DFT results

* alpha-Al$_{2}$O$_{3}$ [R$\bar{3}$c, No. 167], Zr$_{\mathrm{Al}}$-C$_{\mathrm{O}}$ associate, charge 0, spin 1/2, about C1 symmetry, nucleus: O with 4 Al at 1.86 to 1.97 Å, 2.63 Å from the atom with the most spin: HSE06 isotropic part of the ¹⁷O hyperfine tensor -23.1 MHz, ¹⁷O dipolar hyperfine coupling T (A∥ = a$_{iso}$ + 2T) -5.24 MHz, ¹⁷O quadrupole coupling constant 2.16 MHz, η$_{EFG}$ 0.40, Voronoi spin population of the atom 0.034 electrons, local s-channel spin population (PAW-sphere projection) 0.003 electrons
* cubic MgO [Fm$\bar{3}$m, No. 225], Sc$_{\mathrm{Mg}}$-Sc$_{\mathrm{Mg}}$ associate, charge +1, spin 1/2, about D2h symmetry, nucleus: O with 4 Mg at 2.06 to 2.16 Å and 2 Sc at 2.15 to 2.16 Å, 2.15 Å from the atom with the most spin, mean of 2 alike: DD-PBE0 on HSE06 geometries isotropic part of the ¹⁷O hyperfine tensor 3.78 MHz, ¹⁷O dipolar hyperfine coupling T (A∥ = a$_{iso}$ + 2T) -4.45 MHz, Voronoi spin population of the atom 0.048 electrons
* ordered Hf$_{0.5}$Zr$_{0.5}$O$_{2}$ [Pc, No. 7], W$_{\mathrm{Hf}}$-Ga$_{\mathrm{Hf}}$ associate, polar orthorhombic phase, Hf and Zr in alternate (001) planes, charge -1, spin 1, about C1 symmetry, nucleus: O with 1 W at 1.99 Å and 2 Zr at 2.03 to 2.14 Å, 1.99 Å from the atom with the most spin: PBEsol on HSE06 geometries isotropic part of the ¹⁷O hyperfine tensor 2.04 MHz, ¹⁷O dipolar hyperfine coupling T (A∥ = a$_{iso}$ + 2T) 2.40 MHz, ¹⁷O quadrupole coupling constant -2.32 MHz, Voronoi spin population of the atom 0.072 electrons
* monoclinic ZrO2 [P21/c], Ge on Zr's site next to interstitial O, charge +1, spin 1/2, about C1 symmetry, nucleus: O with 1 O at 1.32 Å and 2 Zr at 2.21 to 2.84 Å, part of the defect and with the most spin: PBEsol on HSE06 geometries isotropic part of the ¹⁷O hyperfine tensor -16.5 MHz, ¹⁷O dipolar hyperfine coupling T (A∥ = a$_{iso}$ + 2T) -68.6 MHz, Voronoi spin population of the atom 0.402 electrons
* monoclinic HfO$_{2}$ [P2$_{1}$/c, No. 14], Li$_{\mathrm{i}}$-Mg$_{\mathrm{Hf}}$ associate, charge 0, spin 1/2, about C1 symmetry, nucleus: O with 1 Li at 2.01 Å, 2 Hf at 2.03 to 2.13 Å and 1 Mg at 2.07 Å, 2.68 Å from the atom with the most spin: r²SCAN on HSE06 geometries (remark: this charge is never the stable one; in a test radical the isotropic part was over 25% off the all-electron value) isotropic part of the ¹⁷O hyperfine tensor -11.2 MHz, ¹⁷O dipolar hyperfine coupling T (A∥ = a$_{iso}$ + 2T) -9.71 MHz
* monoclinic Ga$_{2}$O$_{3}$, S$_{\mathrm{O}}$-Li$_{\mathrm{Ga}}$ associate, charge +1, spin 1/2, on the Ga site with 4 O at a mean 1.84 Å and the O site with 3 Ga at a mean 1.91 Å, about C1 symmetry, nucleus: O with 1 Li at 1.79 Å and 2 Ga at 1.79 to 1.84 Å, 2.78 Å from the atom with the most spin: HSE06 (remark: this charge is never the stable one) isotropic part of the ¹⁷O hyperfine tensor -8.65 MHz, ¹⁷O dipolar hyperfine coupling T (A∥ = a$_{iso}$ + 2T) -5.31 MHz, ¹⁷O quadrupole coupling constant -5.74 MHz, η$_{EFG}$ 0.64, Voronoi spin population of the atom 0.031 electrons, local s-channel spin population (PAW-sphere projection) 0.001 electrons
* wurtzite ZnO [P63mc], Ag on Zn's site next to F on O's site, charge +1, spin 1/2, about Cs symmetry, nucleus: O with 3 Zn at 1.98 to 1.99 Å and 1 Ag at 2.14 Å, 2.14 Å from the atom with the most spin: HSE06 isotropic part of the ¹⁷O hyperfine tensor -54.5 MHz, ¹⁷O dipolar hyperfine coupling T (A∥ = a$_{iso}$ + 2T) -39.0 MHz, ¹⁷O quadrupole coupling constant -4.32 MHz, η$_{EFG}$ 0.04, Voronoi spin population of the atom 0.234 electrons, local s-channel spin population (PAW-sphere projection) 0.008 electrons